Formula	Case	Theory	Remark	Transition level above valence band of amorphous Si3N4 (0/-2) [eV]	Transition level below conduction band of amorphous Si3N4 (0/-2) [eV]	Transition level above valence band of amorphous SiO2 (0/-2) [eV]	Transition level below conduction band of amorphous SiO2 (0/-2) [eV]
near-interfacial Si_i defect in a SiO2/Si3N4 stack	2.4 Å into the amorphous Si3N4 from interface 1, bonded to 2 N + 1 O + 1 Si at charge +2, bonded to 2 N + 1 Si at charge -2	HSE06	one site in one model; includes a wider rearrangement of the stack; the defect moves or rebonds away from this site; its depth differs with its charge; this method missed its lab check	3.30	1.14	5.72	1.76